Computed values

otherwise H-covered Si(001)-2×1, band of the rock of SiH3 bonded to Si (2 modes per cell) at the reacting site after the step Si2H6(g) → SiH3* + SiH3* (at the two atoms of one dimer (bare Si and bare Ge)), 2.4 nm² cell
functional: PBEsol
remark: not checked against measurements; the product may have lower forms
infrared intensity (per cell, field normal to the surface): 1.1 km/mol

amorphous SiO2 with 4.1 OH per nm², band of the umbrella of CH3 bonded to N (2 modes per cell) at the reacting site after the step O-H* + O-Hf(NEtMe)3* → (O)2Hf(NEtMe)2* + HNEtMe (earlier: Hf(NEtMe)4 binds at O-H and loses NEtMe as HNEtMe), 1.5 nm² cell
functional: rev-vdW-DF2
remark: not checked against measurements; one small patch, and a learned potential made the glass; the product may have lower forms
infrared intensity (per cell, field normal to the surface): 4.7 km/mol